First-principles data

| Formula | System | Method | Remark | Result |
|---|---|---|---|---|
| SrTiO3 with an amorphous structure | reaction Sr-O + H2 → Sr-H + H-O of one molecule with one Sr-O bond, at a 2.47 Å bond chosen for low product energy, attacked Sr: 8 O, leaving O: 1 Ti + 2 Sr at 102° and 117° to the bond | PBE0-D3(BJ) on r2SCAN+rVV10 geometries | barely checked against measurements; a learned potential made the glass; other bonds change too; probably about 0.2 eV too low, to judge by coupled cluster on molecules; the search is unsure in glasses with a metal; reducing the cations instead may be far more favourable; the attacked bond doesn't fully break; a higher saddle may lie on the way | transition-state energy relative to the gas-phase molecule and pristine glass 0.72 eV; E_a (from the molecule's lowest state next to the bond) 0.52 eV |
| GeSe2 with an amorphous structure | reaction Ge-Se + HF → Ge-F + H-Se of one molecule with one Ge-Se bond, single 2.44 Å bond picked for low TS energy, attacked Ge 2-fold coordinated by Se, leaving Se 2-fold coordinated by Ge, bond angle at that Se 94° | rev-vdW-DF2 on r2SCAN+rVV10 geometries | barely checked against measurements; a learned potential made the glass; probably about 0.2 eV too low, to judge by coupled cluster on molecules; the attacked bond doesn't fully break | transition-state energy relative to the gas-phase molecule and pristine glass 0.44 eV; E_a (from the molecule's lowest state next to the bond) 0.81 eV |
| InGaZnO4 with an amorphous structure | reaction Zn-O + H2S → Zn-SH + H-O of one molecule with one Zn-O bond, typical Zn–O bond of 1.92 Å, with 4 O around the attacked Zn and 1 Ga, 1 Zn and 1 In on the leaving O, at angles of 110° and 113° to the bond | rev-vdW-DF2 on r2SCAN+rVV10 geometries | barely checked against measurements; a learned potential made the glass; other bonds change too; probably about 0.2 eV too low, to judge by coupled cluster on molecules; the search is unsure in glasses with a metal | transition-state energy relative to the gas-phase molecule and pristine glass 4.26 eV; E_a (from the molecule's lowest state next to the bond) 0.35 eV |
| Y2Si2O7 with an amorphous structure | reaction Si-O + HF → Si-F + H-O of one molecule with one Si-O bond, for one 1.57 Å Si–O bond chosen for a low-energy transition state, attacked Si bonded to 4 O, leaving O bonded to 1 Si and 2 Y at 125° and 140° to that bond | r2SCAN+rVV10 | barely checked against measurements; a learned potential made the glass; other bonds change too; probably about 0.2 eV too low, to judge by coupled cluster on molecules; the search is unsure in glasses with a metal; the highest of 2 saddles; the attacked bond doesn't fully break | transition-state energy relative to the gas-phase molecule and pristine glass -0.04 eV |
| GaN(0001), with three F for every four top Ga atoms | ligand transfer F* + AlCl(CH3)2 → CH3* + AlFCl(CH3), which hands CH3 to a top Ga atom (originally bonded to 3 N and 3 F), 1.40 nm² cell | HSE06-D3(BJ)//r2SCAN+rVV10 | r2SCAN+rVV10 missed its lab check on barriers; a barrierless path may exist; a bond has opened before the start, over an unknown barrier; the polar slab has an unscreened field | transition state energy with respect to the separated reactants -3.18 eV; reverse activation barrier relative to the adsorbed products 1.47 eV |
| a-Si:H supercell of composition H12Si108 (hydrogen atomic fraction 10%) | reaction Si-H + HCl → Si-Cl + H2 of one molecule with one Si-H bond, representative 1.49 Å Si–H bond, attacked Si with 2 H + 2 Si neighbours, leaving H with 1 Si | r2SCAN+rVV10 | barely checked against measurements; a learned potential made the glass; some cells of the glass have a lower form; probably about 0.2 eV too low, to judge by coupled cluster on molecules | transition-state energy relative to the gas-phase molecule and pristine glass 1.58 eV |
| Ta2O5 with an amorphous structure | reaction Ta-O + CH3OH → Ta-OCH3 + H-O of one molecule with one Ta-O bond, representative scissile bond of 2.03 Å, attacked Ta center 6-fold coordinated by O, departing O 3-fold by Ta, angled 130° and 135° from that bond | r2SCAN on r2SCAN+rVV10 geometries | barely checked against measurements; a learned potential made the glass; other bonds change too; probably about 0.2 eV too low, to judge by coupled cluster on molecules; the search is unsure in glasses with a metal; the attacked bond doesn't fully break | transition-state energy relative to the gas-phase molecule and pristine glass 2.53 eV |
| Si40O40N18C10H14 model of amorphous SiOCN with 11 at.% hydrogen | reaction Si-O + H2S → Si-SH + H-O of one molecule with one Si-O bond, single 1.63 Å bond picked for low TS energy, attacked Si 4-fold coordinated by O, leaving O 2-fold coordinated by Si, bond angle at that O 144° | rev-vdW-DF2 on r2SCAN+rVV10 geometries | barely checked against measurements; the glass is a bond-switching model; probably about 0.2 eV too low, to judge by coupled cluster on molecules | transition-state energy relative to the gas-phase molecule and pristine glass 0.86 eV; E_a (from the molecule's lowest state next to the bond) 1.49 eV |
| amorphous La2Si2O7 | reaction Si-O + H2 → Si-H + H-O of one molecule with one Si-O bond, at one 1.63 Å bond picked as typical, with the attacked Si bonded to 4 O, and the leaving O to 1 Si and 2 La at angles of 103° and 134° to the bond | rev-vdW-DF2 on r2SCAN+rVV10 geometries | barely checked against measurements; a learned potential made the glass; other bonds change too; probably about 0.2 eV too low, to judge by coupled cluster on molecules; the search is unsure in glasses with a metal; the highest of 2 saddles | transition-state energy relative to the gas-phase molecule and pristine glass 2.53 eV |
| CaMgSi2O6 with an amorphous structure | reaction Ca-O + NH3 → Ca-NH2 + H-O of one molecule with one Ca-O bond, typical Ca–O bond of 2.44 Å, with 5 O around the attacked Ca and 1 Si, 1 Mg and 2 Ca on the leaving O, at angles of 90°, 95° and 123° to the bond | PBE0-D3(BJ) on r2SCAN+rVV10 geometries | barely checked against measurements; a learned potential made the glass; other bonds change too; probably about 0.2 eV too low, to judge by coupled cluster on molecules; the search is unsure in glasses with a metal; a higher saddle may lie on the way | transition-state energy relative to the gas-phase molecule and pristine glass 2.17 eV; E_a (from the molecule's lowest state next to the bond) 1.89 eV |
| amorphous Al2SiO5 | reaction Si-O + HCl → Si-Cl + H-O of one molecule with one Si-O bond, at one 1.57 Å bond picked for a low transition state, with the attacked Si bonded to 4 O, and the leaving O to 1 Si and 1 Al at an angle of 134° to the bond | rev-vdW-DF2 on r2SCAN+rVV10 geometries | barely checked against measurements; a learned potential made the glass; probably about 0.2 eV too low, to judge by coupled cluster on molecules; the search is unsure in glasses with a metal; the attacked bond doesn't fully break; includes a lasting rearrangement of the glass | transition-state energy relative to the gas-phase molecule and pristine glass 1.07 eV |
| GeSe with an amorphous structure | reaction Ge-Se + HCl → Ge-Cl + H-Se of one molecule with one Ge-Se bond, lowest identified by screening such bonds | r2SCAN on r2SCAN+rVV10 geometries | barely checked against measurements; a learned potential made the glass; probably about 0.2 eV too low, to judge by coupled cluster on molecules; the molecule may have easier ways to react; the attacked bond doesn't fully break | transition-state energy relative to the gas-phase molecule and pristine glass 0.52 eV |
| a-SiC:H with 42 at.% H (modeled as Si40C44H60) | reaction Si-H + HBr → Si-Br + H2 of one molecule with one Si-H bond, lowest identified by screening such bonds | rev-vdW-DF2 on r2SCAN+rVV10 geometries | barely checked against measurements; the glass is a bond-switching model; probably about 0.2 eV too low, to judge by coupled cluster on molecules | transition-state energy relative to the gas-phase molecule and pristine glass 0.39 eV |
| borophosphosilicate glass with three B and two P to 14 Si (modelled as Si28B6P4O75) | reaction B-O + CH3OH → B-OCH3 + H-O of one molecule with one B-O bond, at one 1.37 Å bond picked for a low transition state, with the attacked B bonded to 3 O, and the leaving O to 1 B and 1 Si at an angle of 125° to the bond | r2SCAN on r2SCAN+rVV10 geometries | barely checked against measurements; the glass is a bond-switching model; probably about 0.2 eV too low, to judge by coupled cluster on molecules | transition-state energy relative to the gas-phase molecule and pristine glass 0.85 eV; E_a (from the molecule's lowest state next to the bond) 1.16 eV |
| otherwise pristine GaP(110) surface | reaction H2(g) + CH3* → H* + CH4(g) (exchange with a surface group; the molecule's H atom bonds to the surface group's C atom, and the rest of the molecule stays on the surface) at a surface Ga atom, a neighbouring P is H-terminated, 1.25 nm² supercell | rev-vdW-DF2//r2SCAN+rVV10 | not checked against measurements | TS energy relative to isolated reactants 1.22 eV; activation barrier for the reverse reaction, starting from the adsorbed products 1.40 eV |
| Y2O3 with an amorphous structure | reaction Y-O + H2 → Y-H + H-O of one molecule with one Y-O bond, lowest identified by screening such bonds | r2SCAN on r2SCAN+rVV10 geometries | barely checked against measurements; a learned potential made the glass; probably about 0.2 eV too low, to judge by coupled cluster on molecules; the search is unsure in glasses with a metal; the molecule may have easier ways to react | transition-state energy relative to the gas-phase molecule and pristine glass 0.37 eV |